First-principles data

Formula, System, Functional, Remark, ω_harm [cm-1]
α-cristobalite SiO₂(101) with a single-silanol density of 4.9 nm⁻², "gain peak (mostly the O-H stretch of weakly hydrogen-bonded OH bonded to Si) in the infrared difference spectrum (after less before, reacting groups only, field normal to the surface, 20 cm-1 line width) of the step Zn-O-H* + Hf(NMe2)4 → Zn-O-Hf(NMe2)3* + HNMe2 (earlier: ZnMe2 binds at O-H and loses Me as CH4, then H2O replaces the grafted group's Me with OH, releasing CH4), simulation cell of 1.6 nm²", r2SCAN+rVV10, such values missed their lab check in r2SCAN+rVV10; the product may have lower forms, 3627